DFT results

When cubic intermetallic Ni2In in Fd-3m, no. 227 is calculated with OFR2, the energy of formation is -0.04 eV/atom.
We ran DFT (PBEsol) on Rb3NbSeTe3 in R3m (+1.2% biaxial strain in the (0001) plane) and found that its calculated band gap is 1.20 eV.
We ran PBEsol+D3(BJ) on BaHfSb2O8 in P-3m1 and found that its lowest optical phonon at the zone centre (negative if imaginary) is -70.99 cm⁻¹, its mean electronic relative permittivity is 3.671, its long-wavelength refractive index (mean over directions) is 1.916 and its birefringence (extraordinary less ordinary index) is -0.040.
We ran PBE0-1/3 on orthorhombic manganese(II) telluride (MnTe) in Cmc2_1, no. 36 (+0.8% uniaxial strain along [100]) and found that its net moment is 0.00 μB/atom.
When tetragonal intermetallic Ni4NbV3 in I4/mmm, no. 139 is calculated with optPBE-vdW, the density of states within about 0.2 eV of the Fermi level is 1.039 states/eV per atom.
We ran DFT (PBEsol) on tetragonal lanthanum ruthenium rhodium boride LaRuRh2B in P4/mmm, no. 123 (on the lattice of ScRuRh2B) and found that its resistivity times mean free path, ρλ (along c) is 8.168 10⁻¹⁶ Ω m².
When tetragonal tin silicide SnSi11 in P-4m2, no. 115 (on the lattice of GeSi11) is calculated with r2SCAN meta-GGA, the calculated band gap is 0.37 eV.
We ran DFT (PBEsol) on monoclinic ordered Ta5Mo0.5W0.5 in C2/m, no. 12 (+1.5% biaxial strain in the (001) plane) and found that its volume is 17.4 Å³/atom.